Computed values

optB88-vdW//rev-vdW-DF2 run on Al(iPr-amd)(CH3)2 adsorbed on Al-terminated Ni2Al3(10-11), iPr-amd: N,N'-diisopropylacetamidinate (remark: the same calculation in rev-vdW-DF2 missed its lab check on binding energies; some starts fell apart, so it may be short-lived) finished: harmonic free energy of adsorption at 10 Pa (200 °C) = -0.17 eV, harmonic free energy of adsorption at 10 Pa (300 °C) = 0.19 eV, harmonic free energy of adsorption at 10 Pa (400 °C) = 0.55 eV